First-principles data

We ran transition-state theory on r2SCAN+rVV10 on the reaction N-H* + MoCp2H2 → N-MoH(C5H5)2* + H2 (MoCp2H2 = bis(cyclopentadienyl)dihydridomolybdenum) on amorphous Si3N4 with 4.3 NH2 and 4.3 NH per nm² (1.16 nm² cell, gas at 10 Pa) (remark: this method missed its lab check on sticking probabilities; its edge-sharing tetrahedra may be unusually reactive; one patch of a glass that a learned potential made; the slab has a lower form; with estimated vibrations) and found that its lg(r_net / s⁻¹) per site, competing pathways excluded, T = 150 °C is -22.6, its lg(r_net / s⁻¹) per site, competing pathways excluded, T = 250 °C is -18.6, its lg(r_net / s⁻¹) per site, competing pathways excluded, T = 350 °C is -15.8 and its lg(r_net / s⁻¹) per site, competing pathways excluded, T = 450 °C is -13.8.
We ran transition-state theory on r2SCAN+rVV10 on the reaction Hf(NEtMe)4 → Hf(NEtMe)3* + NEtMe* (Hf(NEtMe)4 = tetrakis(ethylmethylamido)hafnium) at a full inhibitor layer of butylphosphonic acid (bound by BuPO3H2 → PC4H10O3* + ½ H2; 5.4 per nm²), less one molecule per cell, on W (110), bare (10 Pa gas pressure, 1.48 nm² cell) (remark: not checked against measurements; a surface atom is drawn up, over an unknown barrier; from a constrained structure, not a true saddle; its electronic state is in doubt; the final products' energy is unknown; the inhibitors move aside, over an unknown barrier; the reference layer relaxed to a lower form; with estimated vibrations) and found that its lg(r_net / s⁻¹) per site, competing pathways excluded, T = 150 °C is -140.4, its lg(r_net / s⁻¹) per site, competing pathways excluded, T = 250 °C is -114.9 and its lg(r_net / s⁻¹) per site, competing pathways excluded, T = 350 °C is -97.6.
When the reaction [C8H17O3P]H* + RuO4 → [C8H17O3P]ORuO2(OH)* at a full inhibitor layer of octylphosphonic acid (bound by OctPO3H2 + OH* → PC8H18O3* + H2O; 0.7 per nm²) on methylated amorphous SiO₂ as a model for SiOCH, with 2.8 Si–CH₃ nm⁻² and 1.4 OH nm⁻² (10 Pa gas pressure, 1.45 nm² cell) is calculated with transition-state theory on optB88-vdW//r2SCAN+rVV10 (remark: not checked against measurements; one patch of a glass that a learned potential made; the slab may have a lower form; with estimated vibrations), the lg(r_net / s⁻¹) per site, competing pathways excluded, T = 150 °C is -4.8, the lg(r_net / s⁻¹) per site, competing pathways excluded, T = 250 °C is -3.7 and the lg(r_net / s⁻¹) per site, competing pathways excluded, T = 350 °C is -3.3.
We ran transition-state theory on optB88-vdW//r2SCAN+rVV10 on the reaction O-H* + MoCl5 → O-MoCl4* + HCl at a full inhibitor layer of butylphosphonic acid (bound by BuPO3H2 + OH* → PC4H10O3* + H2O; 4.5 per nm²), less one molecule per cell, on hydroxylated monoclinic ZrO2(-111), with 4.5 bridging OH per nm² (1.33 nm² cell, gas at 10 Pa) (remark: not checked against measurements; a surface atom is drawn up, over an unknown barrier; an unconfirmed saddle; other bonds change too; the reference layer relaxed to a lower form; the separated products may be too high; with estimated vibrations) and found that its lg(r_net / s⁻¹) per site, competing pathways excluded, T = 250 °C is -8.7, its lg(r_net / s⁻¹) per site, competing pathways excluded, T = 400 °C is -6.9 and its lg(r_net / s⁻¹) per site, competing pathways excluded, T = 550 °C is -5.7.
We ran transition-state theory on rev-vdW-DF2//r2SCAN+rVV10 on the reaction O-H* + GaMe3 → O-GaMe2* + CH4 (GaMe3 = trimethylgallium) at a full inhibitor layer of (dimethylamino)trimethylsilane (bound by SiMe3(NMe2) + H* → SiC3H9* + C2H7N; 2.7 per nm²) on amorphous Al₂O₃ surface bearing 7.2 OH groups per nm² (10 Pa gas pressure, 1.11 nm² cell) (remark: not checked against measurements; one patch of a glass that a learned potential made; the slab has a lower form; with estimated vibrations) and found that its lg(r_net / s⁻¹) per site, competing pathways excluded, T = 150 °C is -7.5, its lg(r_net / s⁻¹) per site, competing pathways excluded, T = 250 °C is -6.5 and its lg(r_net / s⁻¹) per site, competing pathways excluded, T = 350 °C is -5.7.
We ran transition-state theory on optB88-vdW//r2SCAN+rVV10 on the reaction [C5HF6O2]* + Hf(NMe2)4 → NMe2* + [C5HF6O2]Hf(NMe2)3* (Hf(NMe2)4 = tetrakis(dimethylamido)hafnium) at a full inhibitor layer of hexafluoroacetylacetone (enol) (bound by Hhfac → C5HO2F6* + ½ H2; 2.7 per nm²) on Cu (111), bare (10 Pa gas pressure, 1.48 nm² cell) (remark: not checked against measurements; a surface atom is drawn up, over an unknown barrier; from a constrained structure, not a true saddle; the product can fall back, so it assumes a further step that takes 1 s; with estimated vibrations) and found that its lg(r_net / s⁻¹) per site, competing pathways excluded, T = 150 °C is -16.2, its lg(r_net / s⁻¹) per site, competing pathways excluded, T = 250 °C is -16.7 and its lg(r_net / s⁻¹) per site, competing pathways excluded, T = 350 °C is -16.9.
When the reaction [C2H5O]* + Ru(tmm)(CO)3 → [C2H5O]Ru(tmm)(CO)2* + CO (Ru(tmm)(CO)3 = tricarbonyl(trimethylenemethane)ruthenium) at a full inhibitor layer of ethanol (bound by EtOH → C2H5O* + ½ H2; 5.7 per nm²), less one molecule per cell, on Ru (0001), bare (10 Pa gas pressure, 1.57 nm² cell) is calculated with transition-state theory on rev-vdW-DF2//r2SCAN+rVV10 (remark: not checked against measurements; from a constrained structure, not a true saddle; the top may be a constrained point on the way into the layer; with estimated vibrations), the lg(r_net / s⁻¹) per site, competing pathways excluded, T = 150 °C is -5.5, the lg(r_net / s⁻¹) per site, competing pathways excluded, T = 250 °C is -4.8 and the lg(r_net / s⁻¹) per site, competing pathways excluded, T = 350 °C is -4.2.
We ran transition-state theory on optB88-vdW//r2SCAN+rVV10 on the reaction [C4H9S]* + SiH2I2 → I* + [C4H9S]SiH2I* at a full inhibitor layer of butanethiol (bound by BuSH → C4H9S* + ½ H2; 5.6 per nm²), less one molecule per cell, on clean (100)-oriented TiN surface (10 Pa gas pressure, 1.78 nm² cell) (remark: not checked against measurements; other bonds change too; the product can fall back, so it assumes a further step that takes 1 s; the reference layer relaxed to a lower form; with estimated vibrations) and found that its lg(r_net / s⁻¹) per site, competing pathways excluded, T = 250 °C is -15.1, its lg(r_net / s⁻¹) per site, competing pathways excluded, T = 400 °C is -14.7 and its lg(r_net / s⁻¹) per site, competing pathways excluded, T = 550 °C is -14.3.
When the reaction O-[C3H9Si]* + HfCp2Me2 → O-Hf(C5H5)2Me* + [C3H9Si]Me (HfCp2Me2 = bis(cyclopentadienyl)dimethylhafnium) at a full inhibitor layer of (dimethylamino)trimethylsilane (bound by SiMe3(NMe2) + H* → SiC3H9* + C2H7N; 2.5 per nm²), less one molecule per cell, on amorphous HfO₂ surface bearing 6.7 OH groups per nm² (10 Pa gas pressure, 1.19 nm² cell) is calculated with transition-state theory on ωB97M-V//r2SCAN+rVV10 (remark: not checked against measurements; a higher saddle may lie on the way; an unconfirmed saddle; one patch of a glass that a learned potential made; with estimated vibrations), the lg(r_net / s⁻¹) per site, competing pathways excluded, T = 150 °C is -28.4, the lg(r_net / s⁻¹) per site, competing pathways excluded, T = 250 °C is -23.3 and the lg(r_net / s⁻¹) per site, competing pathways excluded, T = 350 °C is -20.0.
When the reaction O-H* + RuO4 → O-RuO3(OH)* on model native oxide of W: a-WO₃, 4.1 OH nm⁻² (10 Pa gas pressure, 1.46 nm² cell) is calculated with transition-state theory on HSE06-D3(BJ)//r2SCAN+rVV10 (remark: r2SCAN+rVV10 missed its lab check on sticking probabilities; a lower path may exist; one patch of a glass that a learned potential made; the product can fall back, so it assumes a further step that takes 1 s; the product isn't quite the equation's; with estimated vibrations), the lg(r_net / s⁻¹) per site, competing pathways excluded, T = 150 °C is -16.4, the lg(r_net / s⁻¹) per site, competing pathways excluded, T = 250 °C is -15.5, the lg(r_net / s⁻¹) per site, competing pathways excluded, T = 350 °C is -14.9 and the lg(r_net / s⁻¹) per site, competing pathways excluded, T = 450 °C is -14.4.